{"formula": "tetragonal Co2HfGa2", "sg": "I4/mmm", "xc": "DFT-LDA", "mean density of states in a window of roughly ±0.2 eV centred on E_F [states/eV per atom]": 0.543}